DFT results

Within DD-PBE0 on HSE06 geometries, an Y<sub>i</sub> center in silicon (Si) (charge 0, spin 3/2, about Td symmetry, nucleus: Y with 10 Si at 2.56 to 2.84 Å, part of the defect and with the most spin) (remark: the ground state is unsure; probably depends on the cell's size) is found to have a site spin magnetisation (Voronoi-cell integration) of 0.383 electrons.